Simulation summary

With r2SCAN+rVV10 with HSE06 band edges, we obtain for a Si dopant on a W site in 2H-S2W [#194] (under the most favourable growth conditions for the dopant, Δμ_Si = -0.17 eV and Δμ_W = -0.66 eV relative to the elemental phases) (remark: the defect may not keep this charge in a larger cell; not checked against measurements) an E_form at the VBM (q = +1) of 4.07 eV.

Calculations on interstitial Pd in C [Fd-3m] (with the pure elements as reservoirs) with HSE06 (remark: a lower state may be missing; a hybrid suits this metal reservoir poorly; not checked against measurements) yield an E_form at the VBM (q = +2) of 19.79 eV.